| Compound | Space group | Case | Theory | Remark | Isotropic ²⁹Si hyperfine coupling a [MHz] | Axial ²⁹Si hyperfine coupling b (A∥ = a + 2b) [MHz] |
|---|---|---|---|---|---|---|
| 3C-SiC | F-43m | P on Si's site next to a vacancy of Si, 3C polytype, charge -1, spin 1, about Cs symmetry, nucleus: Si with 4 C at 1.82 to 1.91 Å, 1.82 Å from the atom with the most spin, mean of 2 alike | PBEsol on HSE06 geometries | the isotropic part lacks core polarization | 9.96 | 0.01 |
| diamond cubic Si | Fd-3m | Au on Si's site next to interstitial Na, charge +1, spin 1/2, about Cs symmetry, nucleus: Si with 4 Si at 2.35 to 2.36 Å, 3.77 Å from the atom with the most spin, mean of 2 alike | HSE06 | the ground state is unsure; the isotropic part lacks core polarization | -15.7 | -4.64 |
| β-Si3N4 | P63/m | B on Si's site next to Mg on Si's site, charge -2, spin 1/2, about Cs symmetry, nucleus: Si with 4 N at 1.72 to 1.74 Å, 3.36 Å from the atom with the most spin, mean of 2 alike | DD-PBE0 on HSE06 geometries | the isotropic part lacks core polarization | 1.81 | -0.48 |
| quartz (SiO2) | P3221 | Al–Sn complex (Al(Si)–Sn(Si)), charge 0, spin 1/2, about C1 symmetry, nucleus: Si with 4 O at 1.59 to 1.62 Å, 3.34 Å from the atom with the most spin | DD-PBE0 on HSE06 geometries | HSE06, which gave the structure, may spread the hole too far; the isotropic part lacks core polarization | 0.97 | -0.40 |
| zinc-blende Si0.5Ge0.5 | F-43m | Fe substituting for Si (Fe(Si)), an ordered alloy, charge -1, spin 5/2, about Td symmetry, nucleus: Si with 4 Ge at 2.39 to 2.40 Å, 7.85 Å from the atom with the most spin, mean of 12 alike | DD-PBE0 on HSE06 geometries | the ground state is unsure; the isotropic part lacks core polarization | -1.16 | -0.28 |
| HfSiO4 | I41/amd | F on O's site next to N on O's site, charge -1, spin 1/2, about Cs symmetry, nucleus: Si with 4 O at 1.64 to 1.68 Å and 1 Si at 2.64 Å, 2.64 Å from the atom with the most spin | HSE06 | this charge is never the stable one; the isotropic part lacks core polarization | -38.6 | -11.7 |